Calculated properties

Nd3CuSnS7 (P63), (0001) surface, ending in half a plane of S over Cu, from the bulk band edges by r2SCAN (remark: 4f levels left out) -> ionization energy 5.26 eV
La2Zn2SbAsO2 (1 0 0) surface (P4mm), LaZnAsO-terminated, with LaZnSbO beneath, from the bulk band edges by HSE06 -> ionization energy 3.34 eV
ZnBeTe2 (Pmn21), (110) surface, ending in ZnBeTe2 over ZnBeTe2, from the bulk band edges by r2SCAN+rVV10 -> ionization energy 5.22 eV
Mg2Ta2O7 (0 0 1) surface (P-1), terminated by half a plane of O, with O and Mg beneath, from the bulk band edges by r2SCAN -> ionization energy 7.89 eV
Sr6Rh5O15 (R32), (10-11) surface, ending in half a plane of O over O, from the bulk band edges by HSE06 -> ionization energy 5.65 eV
Al2TiO5 (Cmc21), (010) surface, ending in O (out of AlO2) over Ti, O, O, Al, AlO (out of AlO2) and 2 O, from the bulk band edges by r2SCAN -> ionization energy 9.59 eV
C12H10N2O4SZn (C2/c), (011) surface, ending in H (out of CH3) over N (out of HNO), CH (out of C2H), C (out of C2H), H, HO (out of HNO), CH2 (out of CH3) and H, from the bulk band edges by HSE06 -> ionization energy 6.92 eV
Ba3Zr2TiO9 (P-3m1), (10-12) surface, ending in half a plane of O over Ba3Zr2TiO3, from the bulk band edges by HSE06 -> ionization energy 6.95 eV
CuScOSe (0 0 1) surface (P4/nmm), terminated by half a plane of Cu, with Se beneath, from the bulk band edges by r2SCAN -> ionization energy 5.12 eV
C4H7InO5 (1 1 0) surface (Cmcm), H-terminated, with 2 H, C, CH, HO2 and C beneath, from the bulk band edges by HSE06 -> ionization energy 7.17 eV
LiBa3Ru2O9 (0 1 0) surface (Cmcm), Ba-terminated, with half a plane of Li2O2 and 4 O beneath, from the bulk band edges by r2SCAN -> ionization energy 3.89 eV
Ag2InGaTe4 (1 1 0) surface (I-4), Te-terminated, with AgIn beneath, from the bulk band edges by HSE06 -> ionization energy 5.43 eV
MgHg3Te4 (P-43m), (210) surface, ending in Hg (out of MgHg) over half a plane of Te, half a plane of Hg and 2 Te, from the bulk band edges by r2SCAN+rVV10 -> ionization energy 5.15 eV
BaNb4O11 (10-10) surface (P6322), terminated by half a plane of Nb2O2, with 2 O and 2 O beneath, from the bulk band edges by HSE06 -> ionization energy 9.21 eV
Sr6Y2Al4O15 (0 0 1) surface (C2), terminated by half a plane of Sr, with O beneath, from the bulk band edges by HSE06 -> ionization energy 4.63 eV
Ge3(PO4)F3 (R3), (11-20) surface, ending in GeF over O, from the bulk band edges by HSE06 -> ionization energy 7.95 eV
CaLaAl3O7 (P21), (100) surface, ending in half a plane of La over Ca, from the bulk band edges by r2SCAN -> ionization energy 3.52 eV
BaDy2NiO5 (Immm), (011) surface, ending in half a plane of Ba over O, from the bulk band edges by HSE06 (remark: 4f levels left out) -> ionization energy 3.56 eV
cubic trisodium hexahydroaluminate (1 0 0) surface, NaAlH4-terminated, with H beneath, from the bulk band edges by HSE06 -> ionization energy 4.47 eV
Sr5CaSe6 (0 1 0) surface (C2/m), Sr2Se2-terminated, with SrCaSe2 beneath, from the bulk band edges by r2SCAN+rVV10 -> ionization energy 4.71 eV
PZO (PbZrO3) (R-3), (0001) face, Pb-terminated, with 3 O beneath, from the bulk band edges by HSE06 -> ionization energy 5.12 eV
GaAl2N3 (1 0 1) surface (Cm), Al3N3-terminated, with Ga2AlN3 beneath, from the bulk band edges by r2SCAN -> ionization energy 6.08 eV
alpha-P3N5 (C2/c), (100) surface, ending in PN2 over PN, PN2 and N, from the bulk band edges by HSE06 -> ionization energy 7.36 eV
KNaGeO3 (Pna21), (010) surface, ending in K over O, from the bulk band edges by HSE06 -> ionization energy 4.60 eV